Computed values

compound & space group & system & theory & result \\
\hline
monoclinic Ga6NAs4Sb & Cm & H_i^{0} defect, simulation box of 36 atoms & DFT (LDA) & electronic DOS in a window of about ±0.4 eV centered on the Fermi energy 0.095 states/eV per atom \\
monoclinic Al2InN2As & Cm & C_N defect (site 1 of 4), substitution level 1/12 & DFT-r2SCAN & electronic DOS in a window of about ±0.4 eV centered on the Fermi energy 0.060 states/eV per atom \\
monoclinic CoZr3Si3 & C2/m & V_Zr^{0} defect (8-fold site), simulation box of 42 atoms & DFT-r2SCAN & electronic DOS in a window of about ±0.4 eV centered on the Fermi energy 0.533 states/eV per atom \\
cubic Ir3Cr & Pm-3m & - & DFT (LDA) & electronic DOS in a window of about ±0.4 eV centered on the Fermi energy 0.813 states/eV per atom; spin polarisation of the electronic states near the Fermi level 34.92 %; max. atomic spin moment ms 1.490 μB \\
cubic InIrY4 & F-43m & - & DFT (LDA) & electronic DOS in a window of about ±0.4 eV centered on the Fermi energy 0.881 states/eV per atom \\
trigonal V2Nb4CN5 & P3m1 & O_i^{0} defect, simulation box of 48 atoms & DFT-PBEsol & electronic DOS in a window of about ±0.4 eV centered on the Fermi energy 0.350 states/eV per atom \\
rhombohedral AlCu2Pt2 & R-3m & - & rev-vdW-DF2 & electronic DOS in a window of about ±0.4 eV centered on the Fermi energy 0.597 states/eV per atom \\
tetragonal Al4GaAu3La2 & P-4m2 & - & DFT-r2SCAN & electronic DOS in a window of about ±0.4 eV centered on the Fermi energy 0.419 states/eV per atom \\
orthorhombic Cu3Pd3Mg2 & Pmmm & Mg_Cu^{0} defect (next to 4 Cu, 4 Mg and 4 Pd), simulation box of 32 atoms & BEEF-vdW & electronic DOS in a window of about ±0.4 eV centered on the Fermi energy 0.235 states/eV per atom \\
cubic GaCuAuSc & F-43m & Pd_Cu defect, substitution level 1/8 & DFT-HSE06 & electronic DOS in a window of about ±0.4 eV centered on the Fermi energy 0.297 states/eV per atom \\
orthorhombic PdHf & Cmcm & Ag_Pd defect, substitution level 1/12 & DFT-HSE06 & electronic DOS in a window of about ±0.4 eV centered on the Fermi energy 0.474 states/eV per atom \\
monoclinic Ge6Si3C & Cm & Sn_Ge defect (site 3 of 6), substitution level 1/18 & optB88-vdW & electronic DOS in a window of about ±0.4 eV centered on the Fermi energy 0.064 states/eV per atom \\
tetragonal Ni2Co2RuSi10 & I4/mmm & - & DFT-PBEsol & electronic DOS in a window of about ±0.4 eV centered on the Fermi energy 0.303 states/eV per atom; Hill shear modulus 65.90 GPa; VRH Young's modulus 176.3 GPa; elastic stiffness coefficient c11 267.7 GPa; elastic stiffness coefficient c12 110.8 GPa; elastic stiffness coefficient c13 158.0 GPa \\
monoclinic SnPtNiLa2 & Pm & - & vdW-DF-cx & electronic DOS in a window of about ±0.4 eV centered on the Fermi energy 0.724 states/eV per atom \\
Sc6Al2CN & I4/mmm & Co substituting for Al, 1 in 6 & DFT-HSE06 & electronic DOS in a window of about ±0.4 eV centered on the Fermi energy 0.262 states/eV per atom; spin polarisation of the electronic states near the Fermi level -2.74 %; total spin magnetic moment of the cell 1.966 μB; max. atomic spin moment ms 2.159 μB \\
orthorhombic Ti2KF7 & Cmmm & Ti_i^{0} defect, simulation box of 30 atoms & DFT-PBEsol & electronic DOS in a window of about ±0.4 eV centered on the Fermi energy 0.383 states/eV per atom; spin polarisation of the electronic states near the Fermi level 83.07 %; total spin magnetic moment of the cell 8 μB; max. atomic spin moment ms 0.974 μB \\